First-principles data

Calculations on the (100) surface of K3Ta2S11 (C2/c) (ending in K over S and S, from the bulk band edges) with HSE06 yield an ionization potential of 5.08 eV.
With HSE06, we obtain for the (11-1) surface of BaAgAsS3 (C2/m) (ending in half a plane of S over As, from the bulk band edges) an ionization potential of 6.59 eV.
With HSE06, we obtain for an α-FeP4(0 0 1) slab (P21/c) (top layer P, then 2 P and P, from the bulk band edges) an ionization potential of 5.76 eV.
With HSE06, we obtain for the (101) surface of Pr2O2Te (I4/mmm) (ending in Pr over O, from the bulk band edges) (remark: 4f levels left out) an ionization potential of 3.11 eV.
Calculations on a CdBeSi2As4(1 0 0) slab (I-4) (top layer 2 As, then BeCdSi2, from the bulk band edges) with HSE06 yield an ionization potential of 5.34 eV.
Calculations on a Hf3O3N2(0 1 0) slab (Cmcm) (top layer 2 O, then 2 Hf, from the bulk band edges) with r2SCAN yield an ionization potential of 6.43 eV.
With r²SCAN+rVV10, we obtain for the (001) surface of Ag2SnSiTe4 (Fmm2) (ending in half a plane of Ag over 2 Te, from the bulk band edges) an ionization potential of 4.88 eV.
With HSE06, we obtain for an Al4Y2Sr6O15(1 0 0) slab (C2) (top layer Sr, then O, from the bulk band edges) an ionization potential of 3.60 eV.
With r²SCAN+U, we obtain for a Ni2Ba2ClF7(0 0 1) slab (P21/m) (top layer Cl, then Ba, from the bulk band edges) an ionization potential of 6.66 eV.
Calculations on a Ba3Sb4(1 0 1) slab (Fdd2) (top layer Sb, then Sb and 2 Ba, from the bulk band edges) with HSE06 yield an ionization potential of 3.79 eV.
Calculations on the (0001) surface of NaBS2 (R-3c) (ending in NaBS2 over NaBS2, from the bulk band edges) with r2SCAN yield an ionization potential of 5.44 eV.
With r²SCAN+rVV10, we obtain for a CaBaGeS4(0 0 1) slab (P21/m) (top layer Ba, then S, from the bulk band edges) an ionization potential of 3.58 eV.
Calculations on an ordered Ga0.2Al0.8P(1 0 0) slab (Imm2) (top layer GaAl4P5, then GaAl4P5, from the bulk band edges) with r2SCAN yield an ionization potential of 5.87 eV.
With HSE06, we obtain for the (10-2) surface of BiAlS3 (P21/c) (ending in S over Bi, from the bulk band edges) an ionization potential of 6.04 eV.
Calculations on a NbCa6O8(1 0 0) slab (Fm-3m) (top layer O, then Ca4O2, from the bulk band edges) with r2SCAN yield an ionization potential of 2.13 eV.
With r2SCAN, we obtain for a TiAlCe3S7(10-11) slab (P63) (top layer a half layer of S, then Ce and Ti, from the bulk band edges) an ionization potential of 3.77 eV.